DFT results

crystal & space group & system & method & result \\
\hline
MgCu2SiS4 & Pmn21 & +0.75% biaxial strain in the (100) plane & HSE06 & longest center-to-vertex distance in the Mg coordination polyhedron 2.476 Å; strain perpendicular to the (100) plane -0.676 % \\
orthorhombic magnesium lanthanum lutetium oxide MgLaLuO$_4$ & Aem2 & at 4 GPa & r²SCAN & longest center-to-vertex distance in the Mg coordination polyhedron 2.053 Å; volumetric strain -2.692 % \\
orthorhombic Ba$_3$Sr$_5$Mg intermetallic & Imm2 & +1.5% biaxial strain in the (010) plane & r²SCAN & longest center-to-vertex distance in the Mg coordination polyhedron 3.981 Å; strain perpendicular to the (010) plane -1.375 % \\
triclinic Mg$_3$Zn$_3$S$_5$Se & P1 & -2.4% uniaxial strain along [100] & HSE06 & longest center-to-vertex distance in the Mg coordination polyhedron 2.545 Å; average strain perpendicular to the loading direction 0.786 % \\
monoclinic magnesium niobium oxide Mg$_3$Nb$_2$O$_8$ & C2/m & -3% uniaxial strain along [100] & r²SCAN & longest center-to-vertex distance in the Mg coordination polyhedron 2.101 Å; average strain perpendicular to the loading direction 1.212 % \\
orthorhombic Mg$_6$RhPt$_5$ intermetallic & Cmmm & -1.5% uniaxial strain along [010] & r²SCAN & longest center-to-vertex distance in the Mg coordination polyhedron 3.366 Å; average strain perpendicular to the loading direction 0.709 % \\
orthorhombic magnesium nickel gallium oxide MgNiGaO$_4$ & Imma & -0.5% biaxial strain in the (100) plane & r²SCAN & longest center-to-vertex distance in the Mg coordination polyhedron 2.026 Å; strain perpendicular to the (100) plane 0.390 % \\
orthorhombic magnesium titanium oxide MgTi$_2$O$_4$ & Cmcm & - & r²SCAN & longest center-to-vertex distance in the Mg coordination polyhedron 2.197 Å \\